We ran r²SCAN on hexagonal Sc3RhAl3Si2 in No. 189 and found that its B0 is 118 GPa.